Simulation summary

According to DFT (r2SCAN), an O atom (bonded to 1 In, 1 Ga and 1 Zn at 1.84 to 2.15 Å) in amorphous InGaZnO4 (quenched structure 1, no defects) (remark: such values missed their lab check; a learned potential made the glass) has a quadrupole coupling C_Q of ¹⁷O of 4.85 MHz and a field-gradient asymmetry η of 0.65.